| Crystal | Symmetry | Case | Theory | Lattice thermal conductivity (κl) along [100] [W m⁻¹ K⁻¹] | Lattice thermal conductivity κl in the b direction [W m⁻¹ K⁻¹] | Lattice thermal conductivity along [001] [W m⁻¹ K⁻¹] |
|---|---|---|---|---|---|---|
| orthorhombic CrTmO₃ | Pnma | for T = 300 K | r²SCAN+U | 9.6 | 8.0 | 8.4 |